First-principles data

[PET-MAD-S 1.6 (machine-learned potential)] Li2CuAlN2 (Pmn21): formation energy = -0.58 eV/atom
[DFT-PBEsol] tetragonal BHg3N3 (P4/mmm, #123): formation energy = 0.69 eV/atom
[DFT-PBEsol] monoclinic BiO6Sr2Ta (P21/c, #14): formation energy = -2.51 eV/atom
[DFT-r2SCAN] ZrTaCo6Al4 (Pmm2) (remark: doubtful: it includes the strain energy of another functional's geometry): formation energy = -0.42 eV/atom
[DFT-PBE] orthorhombic CsLaSi4 (Pmmm, #47): formation energy = -0.21 eV/atom
[vdW-DF-cx] rhombohedral Br3Cl3Sc2 (R3, #146): formation energy = -2.43 eV/atom
[r2SCAN+D3(BJ)] rhombohedral AgAu2Sn (R3m, #160) (remark: doubtful: it includes the strain energy of another functional's geometry): formation energy = -0.01 eV/atom
[DFT-PBEsol] AgLiH2O2 (Pm): formation energy = -0.96 eV/atom
[PET-MAD-S 1.6 (machine-learned potential)] monoclinic AlAs3GaIn (Cm, #8): formation energy = -0.47 eV/atom
[PET-OMAD-S (machine-learned potential)] trigonal CdSc4Te7 (P-3m1, #164) (remark: doubtful: it includes the strain energy of another functional's geometry): formation energy = -1.02 eV/atom
[DFT (LDA)] tetragonal MgO2Pb (P4mm, #99) (remark: doubtful: it includes the strain energy of another functional's geometry): formation energy = -1.90 eV/atom
[r2SCAN+D3(BJ)] B4N3P (P-6m2): formation energy = -0.30 eV/atom